Calculated properties

## trigonal GaBP2O8 (P3221)
r2SCAN results
E_f: -2.36 eV/atom

## RhCdPb (Pnma)
r2SCAN results
E_f: -0.10 eV/atom

## monoclinic BeB2C2 (Pm)
r2SCAN results
E_f: -0.13 eV/atom

## monoclinic NiSrLiF6 (Cc)
r2SCAN+U results
E_f: -2.97 eV/atom

## Li4Pd2PbSi (P-4m2)
r2SCAN results
E_f: -0.50 eV/atom

## Zr3Ni3Zn3H2 (P-62m)
r2SCAN results
E_f: -0.46 eV/atom

## cubic SnFe4Hf (F-43m)
r2SCAN results
E_f: -0.12 eV/atom

## rhombohedral TcFe2CoO6 (R3)
r2SCAN+U results
E_f: -1.63 eV/atom